DFT results

| Crystal | System | Method | Remark | Result |
|---|---|---|---|---|
| clean copper (100) surface | ordered monolayer of the alkyne C10H18 (R-C≡CH → RCC* + ½ H2, R = octyl), coverage 5.26 molecules nm⁻², 2 per surface cell | r2SCAN+rVV10 on rev-vdW-DF2 geometries | not checked against measurements | average reaction energy per adsorbate (uncoated surface and gas as reference, negative = favourable) -1.92 eV; work function of the unfunctionalized surface 4.66 eV |
| α-Al$_{2}$O$_{3}$(0001) hydroxylated to 15.3 bridge-bonded OH per nm² | ordered monolayer of the aminosilane C15H35NSi (O-H* + R-SiMe2(NMe2) → O-SiMe2R* + HNMe2, R = undecyl), coverage 2.04 molecules nm⁻², 2 per surface cell | r2SCAN+rVV10 on rev-vdW-DF2 geometries | not checked against measurements | average reaction energy per adsorbate (uncoated surface and gas as reference, negative = favourable) -1.03 eV |
| clean ($\bar{1}$11) surface of monoclinic HfO$_{2}$ | ordered monolayer of the thiol C12H26S (R-SH → RS* + H*, R = dodecyl, H* on a surface anion), coverage 2.29 molecules nm⁻², 1 per surface cell | rev-vdW-DF2 | not checked against measurements | average reaction energy per adsorbate (uncoated surface and gas as reference, negative = favourable) -2.48 eV; grafting energy per unit area from the vapour onto the ungrafted surface (negative = favourable) -5.7 eV/nm² |